First-principles data

At the transition-state theory on r²SCAN+rVV10 level, the reaction BH* → B* + H* (decomposition of an adsorbed fragment; the group's H moves to a surface Si atom that is bonded to its site) bridging neighbouring atoms of two dimers in one row (Si and Si) on otherwise clean silicon (001)-(2×1) surface (2.36 nm² cell) (remark: this method missed its lab check on barriers; a higher saddle may lie on the way; a spin crossing wasn't calculated; a state with two lone dangling bonds may have a lower, spin-polarized form; its electronic state is in doubt; the surface rearranged as it relaxed) shows a log10 of the rate constant of crossing the barrier in s⁻¹ (400 °C) of -0.8, a log10 of the rate constant of crossing the barrier in s⁻¹ (600 °C) of 2.6, a log10 of the rate constant of crossing the barrier in s⁻¹ (800 °C) of 4.7 and a log10 of the rate constant of crossing the barrier in s⁻¹ (1000 °C) of 6.2. At the transition-state theory on rev-vdW-DF2//r²SCAN+rVV10 level, the etch step (*O)2Si(OH)2 + H2O(g) + H2O(g) → (*O)Si(OH)3 + *OH + H2O(g) (H2O breaking the Si-O back bond, with a second H2O as the proton's relay; once the site has reacted with 1 H2O) on α-cristobalite SiO2(101) with 4.9 single silanols per nm² (1.63 nm² cell) (remark: r2SCAN+rVV10 missed its lab check on barriers; a higher saddle may lie on the way) shows a log10 of the rate constant of crossing the barrier in s⁻¹ (from the adsorbed state, 25 °C) of -8.0, a log10 of the rate constant of crossing the barrier in s⁻¹ (from the adsorbed state, 250 °C) of 0.5 and a log10 of the rate constant of crossing the barrier in s⁻¹ (from the adsorbed state, 600 °C) of 4.9.